With DFT (PBE), we obtain for a 2D sheet of ordered Sn₀.₅Ge₀.₅O₂ (remark: doubtful) an electron affinity of 5.6 eV.

With rev-vdW-DF2, we obtain for a 2D sheet of ordered GeS₀.₅Se₀.₅ an electron affinity of 3.4 eV.

Calculations on a 2D sheet of AsP (in-plane strain: +1.5%, biaxial) with DFT (PBEsol) yield an electron affinity of 3.9 eV.

Calculations on a sheet of AuBr with RPBE yield an electron affinity of 3.0 eV.